First-principles data

crystal & case & method & remark & indium-115 isotropic HFC constant [MHz] & ¹¹⁵In anisotropic HF coupling A_aniso (A∥ = A_iso + 2A_aniso) [MHz] \\
\hline
bixbyite In2O3 & Ga–Mg complex (Ga_In–Mg_In), charge 0, spin 1/2, on the In site with 6 O at a mean 2.18 Å and the In site with 6 O at a mean 2.19 Å, about C1 symmetry, nucleus: In with 5 O at 2.11 to 2.20 Å, 2.57 Å from the atom with the most spin & r2SCAN on HSE06 geometries & a lower, rearranged state exists; the isotropic part lacks core polarization & -189 & 1.12 \\